Task: estimate the r²SCAN+rVV10 result for Pd2Ag3 (Immm).
Answer: shear modulus 46 GPa and Young's modulus 125 GPa

Q: What does r2SCAN meta-GGA give for W3GaSi5 (C2)?
A: The shear modulus is 167 GPa and the Young's modulus is 402 GPa.

Task: estimate the r²SCANh result for Sr8Sn7AsO24 (P1).
Answer: magnetic moment 0.00 μB per atom

Q: What does r²SCAN+rVV10 give for SbSe2 (Cmc21)?
A: The bulk modulus is 29 GPa.

Q: What does r²SCAN+rVV10 give for Nb3VO6(SO4)4 (P-1)?
A: The volume is 14.8 Å³ per atom.

Task: estimate the r2SCAN meta-GGA result for InSn4Te2 (R3m).
Answer: formation energy -0.18 eV per atom

Task: estimate the r2SCAN meta-GGA result for BiGaCl4 (P-4).
Answer: formation energy -1.12 eV per atom

Q: What does r²SCAN+rVV10 give for neutral V_Ag in rock-salt silver monochloride?
A: The change of the net moment by a vacancy is 0.00 μB.

Task: estimate the HSEsol result for Sr7AuSc16Se32 (C2/m).
Answer: magnetic moment 0.00 μB per atom

Q: What does HSE06 hybrid DFT give for Rb2BiNbO6 (P4mm)?
A: The theoretical least direct gap is 1.56 eV and the theoretical band gap with spin-orbit coupling is 0.83 eV.

Task: estimate the r²SCAN+rVV10 result for RuTe7S4O28 (P1).
Answer: formation energy -1.24 eV per atom

Task: estimate the r2SCAN meta-GGA result for Gd2Cr3O12 (Pba2) (remark: the magnetic order is undecided).
Answer: largest atomic moment 6.85 μB, magnetisation 0.00 T and lead of parallel spins over the best other order 0.0 meV per magnetic atom

Q: What does r²SCAN+rVV10 give for a neutral Sb vacancy in BaSb2Te4 (C2/m) (Sb-rich)?
A: The formation energy is 1.74 eV.

Q: What does DFT (PBEsol) give for Rh5Pd2 (R-3m)?
A: The formation energy is 0.02 eV per atom.

Task: estimate the HSE06 hybrid DFT result for YAgO2 (R-3m).
Answer: theoretical least direct gap 4.36 eV and theoretical band gap with spin-orbit coupling 3.80 eV

Task: estimate the r2SCAN meta-GGA result for Nb3MoN6 (Pmc21).
Answer: formation energy -0.98 eV per atom

Task: estimate the r2SCAN meta-GGA result for SrNi2P4(211) (I4/mmm) (spin-unpolarized).
Answer: work function 4.10 eV

Q: What does r²SCAN+rVV10 give for Cs2GeCl4 (C2/m)?
A: The magnetic moment is 0.00 μB per atom.

Q: What does r2SCAN meta-GGA give for NbNi4As2 (P42/mnm)?
A: The bulk modulus is 202 GPa.

Task: estimate the r²SCANh result for IrTa7Nb7ReO40 (P1).
Answer: theoretical least direct gap 2.19 eV, theoretical band gap with spin-orbit coupling 1.90 eV and energy above competing phases 67 meV/atom

Task: estimate the r²SCAN+rVV10 result for Cu3Hg2I7 (C2221).
Answer: bulk modulus 23 GPa

Task: estimate the HSE06 hybrid DFT result for La6Sc4Ga3Al2BO24 (I-4).
Answer: volume 12.8 Å³ per atom

Q: What does r2SCAN meta-GGA give for In2SnS4 (Pnma)?
A: The theoretical band gap is 1.16 eV.

Q: What does r2SCAN meta-GGA give for Al3BC3 (P-3c1)?
A: The formation energy is -0.23 eV per atom.

Q: What does derived from HSE06, and from the study of self-trapping (r²SCAN+rVV10, with the carrier's self-interaction removed) give for Cs2TcO3F3 (P3m1)?
A: The theoretical band gap less the depth of the self-trapped hole's level is 1.97 eV.

Q: What does r2SCAN meta-GGA give for the (211) surface of BeZnSi2As4 (I-4)?
A: The surface energy is 0.97 J/m².

Task: estimate the r²SCAN+rVV10 result for PbZn2Re2TeO14 (P-31c).
Answer: magnetic moment 0.00 μB per atom

Q: What does HSE06 hybrid DFT give for ZnAl(PO4)F2 (Pna21)?
A: The formation energy is -2.65 eV per atom.

Q: What does r2SCAN meta-GGA give for a neutral Be vacancy in Li10Be3O8 (P2/c) (Be-rich)?
A: The formation energy is 7.81 eV.

Task: estimate the r²SCANh, of the electrons alone, at long wavelengths result for Sr16Ca7AlW7SbO48 (P1).
Answer: refractive index 1.950 and birefringence 0.011

Task: estimate the HSE06+D3 result for Cs3LiAg2TeS2 (P21/m).
Answer: theoretical least direct gap 2.19 eV, theoretical band gap with spin-orbit coupling 2.09 eV, density 5.42 g/cm³ and energy above competing phases 21 meV/atom

Task: estimate the r2SCAN meta-GGA result for Mg11As4Se5 (C2/m).
Answer: bulk modulus 50 GPa